Compound; Space group; Case; expt.; Theory; Remark; Result
monoclinic Ta2W2Se7S; Pm, No. 6; 2/2 superlattice; -; LDA; -; density of states within about 0.4 eV of the Fermi level 0.352 states/eV per atom
Hf2GeSiO8; Cmmm; -; -; PBEsol; -; hole mass (harmonic mean over directions) 1.675 m_e
orthorhombic TaNbW2Mo2; Aem2, No. 39; 2/2 superlattice; -; LDA; -; "density 14.54 g/cm³; mean distance to the nearest neighbour 2.700 Å; lattice constant a 6.328 Å; lattice constant b 4.492 Å; lattice constant c 13.39 Å; mean distance from Ta to its 8 nearest neighbours 2.757 Å"
gallium selenide (GaSe); -; two-dimensional (2D) nanosheet; -; HSE06; -; ionization potential 6.31 eV
orthorhombic MoWGe2Si2; Cmmm, No. 65; 1/1 superlattice; -; PET-OMat-S (machine-learned potential); -; "shear modulus (Hill average) 138.6 GPa; Young's modulus (Hill average) 331.8 GPa; highest zone-centre vibration of the computed cell 373.9 cm⁻¹; Poisson's ratio (Hill average) 0.197; longitudinal speed of sound in a polycrystal 6.319 km/s; transverse speed of sound in a polycrystal 3.881 km/s"
orthorhombic ZrTiSi2; Pmn21, No. 31; -; -; PET-OMat-S (machine-learned potential); -; volume 16.4 Å³ per atom
trigonal TaNbS2Se2; P3m1, No. 156; 2/2 superlattice; -; PBE+rVV10L; doubtful; density of states within about 0.4 eV of the Fermi level 0.667 states/eV per atom
cubic Ga4Sb3P; P-43m, No. 215; -; -; r2SCAN; -; volume 26.5 Å³ per atom
trigonal Y2Nb2N4SeS; P3m1, No. 156; 2/2 superlattice; -; r2SCAN; doubtful: it includes the strain energy of another functional's geometry; energy of formation -1.59 eV per atom
SnBiSbTe4; -; two-dimensional (2D) nanosheet; -; PET-OMAD-S (machine-learned potential); doubtful: it includes the strain energy of another functional's geometry; energy of formation -0.18 eV per atom
MoSeTe; -; two-dimensional (2D) nanosheet, bilayer, 180° twist, Se on top of Te; -; HSE06; -; computed band gap 1.21 eV
InGaS2; -; two-dimensional (2D) nanosheet, bilayer, 0° twist, S atop Ga; -; HSE06; -; computed band gap 2.38 eV
monoclinic NaAsSe2; Cm, No. 8; -; -; MS2; -; mean electron mass 0.13 electron masses
orthorhombic CdTiCSe; Pmm2, No. 25; -; -; LDA; -; energy of formation -0.05 eV per atom
trigonal HfTiN2; P-3m1, No. 164; -; -; LDA; doubtful: it includes the strain energy of another functional's geometry; energy of formation -1.77 eV per atom
tetragonal GaAlAsP; P-4m2, No. 115; 2/2 superlattice; -; GLLB-SC; -; hole mass (harmonic mean over directions) 0.265 m_e
InGaSe2; -; two-dimensional (2D) nanosheet; -; HSE06; -; computed smallest direct gap 2.522 eV
Ru4Zn2SnGe; P4/mmm; 2 + 2 superlattice; -; r2SCAN; -; density of states within about 0.4 eV of the Fermi level 0.891 states/eV per atom
trigonal MgZnS2; P3m1, No. 156; -; -; LDA; -; volume 20.5 Å³ per atom
orthorhombic Zn2SSe; Pmc21, No. 26; -; -; HSE06@PBE; -; computed band gap 2.60 eV
rhombohedral TlGaSeTe; R3m, No. 160; -; -; PBE+D3(BJ); -; density of states within about 0.4 eV of the Fermi level 0.153 states/eV per atom
bismuth telluride (Bi2Te3); -; two-dimensional (2D) nanosheet, bilayer, 0° twist, Te atop Bi; -; PBE+D3(BJ); -; "lattice constant a 4.342 Å; mean distance to the nearest neighbour 3.090 Å; height between the outermost atoms 18.08 Å; spacing of the two layers' centres 10.51 Å"
zinc-blende GaAs; F-43m; -; bulk modulus 75 GPa (cubic); PBE; -; bulk modulus 61 GPa
trigonal Ga2NAs; P3m1, No. 156; -; -; LDA; -; volume 16.4 Å³ per atom
rhombohedral Al2PAs; R3m, No. 160; -; -; GFN1-xTB (tight binding); -; volume 21.4 Å³ per atom
hafnium diselenide (HfSe2); -; two-dimensional (2D) nanosheet, bilayer, 0° twist, Se atop Hf; -; PBE0@PBE; -; electron affinity 4.47 eV
trigonal IrPt; P-3m1, No. 164; 4/4 superlattice; -; rev-vdW-DF2; -; density of states within about 0.4 eV of the Fermi level 1.399 states/eV per atom
orthorhombic ZrTaW; Imma, No. 74; -; -; PBEsol; -; "density 13.59 g/cm³; mean distance to the nearest neighbour 2.818 Å; lattice constant a 5.264 Å; lattice constant b 5.546 Å; lattice constant c 7.637 Å; mean distance from Zr to its 6 nearest neighbours 2.725 Å"
orthorhombic Zn2Cd2S2TeSe; Fmm2, No. 42; 1/1 superlattice; -; HSE06@PBE; -; computed band gap 1.64 eV
CoNiGeSi; Pm; -; -; r2SCAN; doubtful: it includes the strain energy of another functional's geometry; energy of formation -0.32 eV per atom
PtPdSe4; P2/m; -; -; PBEsol; -; density of states within about 0.4 eV of the Fermi level 0.341 states/eV per atom
Ta2NbCrP4; Pmm2; 1 + 1 superlattice; -; PET-OMat-S (machine-learned potential); -; bulk modulus 185 GPa